Calculated properties

With HSE06 ΔSCF on r2SCAN+rVV10 geometries, we obtain for an F atom (bonded to Si of the surface) of reacted hexafluorobutadiene (split into C4F5 (on N) and F (on Si)) on a-Si$_{3}$N$_{4}$ surface at coverages of 4.3 nm⁻² for NH$_{2}$ and 4.3 nm⁻² for NH (coverage 0.86 × 10¹⁴ cm⁻²) (remark: not checked against measurements; one small patch, and a learned potential made the glass; the surface is metastable, as it has a lower form; other products may be lower) a F 1s core-level shift vs. gas-phase C$_{4}$F$_{6}$ (F bonded to C, F–C bond length 1.31 Å) of -5.21 eV.
Calculations on an F atom (in F4Mo; bonded to Mo, and to Al of the surface; F-Mo 2.17 Å, F-surface Al 1.79 Å; one of 2 alike) of reacted MoF6 (split into F4Mo (on Al and N) and 2 × F (on Al)) on pristine AlN(10$\bar{1}$0) (coverage 1.08 × 10¹⁴ cm⁻²) with r2SCAN ΔSCF on r2SCAN+rVV10 geometries (remark: not checked against measurements; other products may be lower; less sure, as electrons probably drifted into a level that the hole pulls down) yield a F 1s binding energy shift relative to F bonded to Mo in gas-phase MoF$_{6}$ of -2.47 eV and a final-state contribution to the F 1s core-level shift relative to F bonded to Mo in gas-phase MoF$_{6}$ of -1.04 eV.
Calculations on an F atom (bonded to C; one of 6 alike) of intact adsorbed hexafluorobutadiene on clean NiSi(010) slab (Miller indices referred to the Pnma cell with b shortest) (coverage 0.89 × 10¹⁴ cm⁻²) with RPBE ΔSCF on r2SCAN+rVV10 geometries (remark: not checked against measurements; the thin slab distorts; the surface is metastable, as it has a lower form; at best metastable, as a reacted form is lower) yield a ΔE$_{B}$(F 1s) + Φ(adsorbate-free surface), relative to the average over 6 F bonded to C in gaseous C$_{4}$F$_{6}$ of -3.58 eV.
Calculations on an F atom (bonded to Xe, and to Hf of the surface) of intact adsorbed XeF2 on amorphous HfO$_{2}$ with 6.7 F atoms/nm² (coverage 0.84 × 10¹⁴ cm⁻²) with HSE06 ΔSCF on r2SCAN+rVV10 geometries (remark: not checked against measurements; one small patch, and a learned potential made the glass; the surface is metastable, as it has a lower form; at best metastable, as a reacted form is lower; less sure, as electrons probably drifted into a level that the hole pulls down) yield a F 1s binding energy shift relative to F bonded to Xe in gas-phase XeF$_{2}$ of 0.43 eV.
With r2SCAN ΔSCF on r2SCAN+rVV10 geometries, we obtain for an F atom (bonded to Mo, and to Zn of the surface; one of 2 alike) of intact adsorbed MoF6 on fluorinated wurtzite-phase ZnO(10$\bar{1}$0) carrying 11.9 F/nm² (coverage 0.75 × 10¹⁴ cm⁻²) (remark: not checked against measurements; the surface is metastable, as it has a lower form; partly dissociated, with a bond stretched by over 18%; at best metastable, as a reacted form is lower; a bond of the surface opens) a F 1s binding energy shift relative to F bonded to Mo in gas-phase MoF$_{6}$ of -1.48 eV, an initial-state component of the F 1s binding energy shift with respect to F bound to Mo in gaseous MoF$_{6}$ of -0.41 eV and a final-state contribution to the F 1s core-level shift relative to F bonded to Mo in gas-phase MoF$_{6}$ of -1.07 eV.
Calculations on an F atom (bonded to Si of the surface) of reacted HF (split into F (on Si) and H (on Si)) on bare Si(111), with adatoms and rest atoms (2×2) (coverage 0.65 × 10¹⁴ cm⁻²) with r2SCAN ΔSCF on r2SCAN+rVV10 geometries (remark: not checked against measurements; the real surface's full reconstruction is left out; other products may be lower) yield a F 1s binding energy shift relative to F bonded to H in gas-phase HF of -3.69 eV, an initial-state component of the F 1s binding energy shift with respect to F bound to H in gaseous HF of 0.42 eV and a final-state contribution to the F 1s core-level shift relative to F bonded to H in gas-phase HF of -4.11 eV.
Calculations on an F atom (bonded to S, and to Al of the surface) of intact adsorbed SF4 on bare α-Al2O3(0001) (coverage 0.73 per nm²) with PBEsol ΔSCF on r2SCAN+rVV10 geometries (remark: not checked against measurements; partly dissociated, with a bond stretched by over 18%; at best metastable, as a reacted form is lower; less sure, as electrons probably drifted into a level that the hole pulls down) yield a F 1s core-level shift relative to F bonded to S in gas-phase SF$_{4}$ (heavy-atom neighbor at 1.66 Å) of -0.24 eV.
Calculations on an F atom (in F4Mo; bonded to Mo; F-Mo 1.91 Å) of reacted MoF6 (split into F4MoO (with O from the slab, on O and Ti) and 2 × F (on Ti)) on pristine (110) facet of rutile-type TiO$_{2}$ (coverage 0.87 × 10¹⁴ cm⁻²) with r2SCAN ΔSCF on r2SCAN+rVV10 geometries (remark: not checked against measurements; other products may be lower) yield a F 1s binding energy shift relative to F bonded to Mo in gas-phase MoF$_{6}$ of -4.18 eV, an initial-state component of the F 1s binding energy shift with respect to F bound to Mo in gaseous MoF$_{6}$ of -2.79 eV and a final-state contribution to the F 1s core-level shift relative to F bonded to Mo in gas-phase MoF$_{6}$ of -1.39 eV.
With PBEsol ΔSCF on r2SCAN+rVV10 geometries, we obtain for an F atom (bonded to C, and to Ti of the surface; one of 2 alike) of intact adsorbed CH2F2 on pristine TiN(100) (coverage 0.86 × 10¹⁴ cm⁻²) (remark: not checked against measurements; the hole is probably overscreened in this small cell) a ΔBE(F 1s) vs. F bonded to C in CH$_{2}$F$_{2}$(g) (adsorbate-free surface work function Φ added) of -2.10 eV.
Calculations on an F atom (bonded to 2 La of the surface) of reacted ClF3 (split into ClF (on La) and 2 × F (on La)) on bare h-La$_{2}$O$_{3}$(0001) (coverage 0.83 × 10¹⁴ cm⁻²) with PBEsol ΔSCF on r2SCAN+rVV10 geometries (remark: not checked against measurements; other products may be lower; a little less sure, as it converged slowly) yield a F 1s chemical shift referenced to gas-phase ClF$_{3}$, mean of 3 F bonded to Cl of -4.50 eV.
Calculations on an F atom (bonded to C; one of 2 alike) of intact adsorbed CHF3 on bare cubic TaN(100), distorted (coverage 0.65 per nm²) with RPBE ΔSCF on r2SCAN+rVV10 geometries (remark: not checked against measurements; the thin slab distorts; the surface is metastable, as it has a lower form; the slab is probably too thin, so it may be 0.4 eV off; the hole is probably overscreened in this small cell) yield a ΔBE(F 1s) vs. F bonded to C in CHF$_{3}$(g) (adsorbate-free surface work function Φ added) of -1.48 eV.
With PBEsol ΔSCF on r2SCAN+rVV10 geometries, we obtain for an F atom (bonded to 2 Ga of the surface) of reacted MoF6 (split into F4Mo (on Ga and O) and 2 × F (on Ga)) on bare β-Ga2O3(010) (coverage 0.73 per nm²) (remark: not checked against measurements; the surface is metastable, as it has a lower form; other products may be lower) a F 1s binding energy shift relative to F bonded to Mo in gas-phase MoF$_{6}$ of -1.90 eV.
Calculations on a Sc–F defect pair (Sc$_{Ga}$–F$_{N}$) in hexagonal GaN (charge +2, atom: F with 1 Sc at 2.09 Å and 3 Ga at 2.19 to 2.31 Å, part of the defect) with r2SCAN ΔSCF (remark: such values missed their lab check, which had only other elements) yield a F 1s core-level binding energy shift relative to substitutional F on the N site in charge state +2 of 0.49 eV, a F 1s BE shift due to initial-state effects, relative to the F-on-N defect at q = +2 of 0.27 eV and a final-state contribution to the F 1s core-level shift relative to F on the N site in charge state +2 of 0.22 eV.
Calculations on an F atom (in a molecule with no bond to the surface; bonded to Si; accepting an H bond from O) of intact adsorbed SiMe3F on amorphous SiO2 with 4.1 OH per nm² (coverage 0.69 per nm²) with HSE06 ΔSCF on r2SCAN+rVV10 geometries (remark: not checked against measurements; one small patch, and a learned potential made the glass; the surface is metastable, as it has a lower form) yield a core-level F 1s binding-energy shift (relative to F bonded to Si in gaseous SiMe3F) of -0.18 eV.
With RPBE ΔSCF on r2SCAN+rVV10 geometries, we obtain for an F atom (bonded to Mo; F-Mo 1.85 Å) of intact adsorbed MoF6 on adsorbate-free Al(111) (coverage 0.91 × 10¹⁴ cm⁻²) (remark: not checked against measurements; at best metastable, as a reacted form is lower) a ΔBE(F 1s) vs. F bonded to Mo in MoF$_{6}$(g) (adsorbate-free surface work function Φ added) of -4.95 eV.
Calculations on an F atom (in C5HF6O2; bonded to C; 3.2 Å above the adsorbate-free surface's top heavy atom; one of 3 alike) of reacted hexafluoroacetylacetone (enol) (split into C5HF6O2 (on Y) and H (on O)) on fluorinated bixbyite Y$_{2}$O$_{3}$(111) surface (3.1 bridging F/nm²) (coverage 0.52 × 10¹⁴ cm⁻²) with HSE06 ΔSCF on r2SCAN+rVV10 geometries (remark: not checked against measurements; other products may be lower) yield a core-level F 1s binding-energy shift relative to F bonded to C in gaseous Hhfac, a mean over 3 such atoms of -1.18 eV.
Calculations on an F atom (bonded to S, and to Ru of the surface; one of 2 alike) of intact adsorbed SF4 on adsorbate-free Ru(0001) (coverage 0.99 × 10¹⁴ cm⁻²) with PBEsol ΔSCF on r2SCAN+rVV10 geometries (remark: not checked against measurements; at best metastable, as a reacted form is lower) yield a ΔE$_{B}$(F 1s) + Φ(adsorbate-free surface), relative to gaseous SF$_{4}$ F bonded to S at 1.66 Å of -3.77 eV.